harmonic transition-state theory on optB88-vdW//rev-vdW-DF2 predicts that the reaction N2H4* → 2 NH2* on Ru(0001) precovered with 1.9 chd per nm² (1.59 nm² cell, chd: 1,3-cyclohexadiene) (remark: the same calculation in rev-vdW-DF2 missed its lab check on clean surfaces' barriers; any barrier to entering the layer is left out) has a log10 of the reaction probability per collision from the gas (300 °C, if the layer doesn't block it) of 0.0.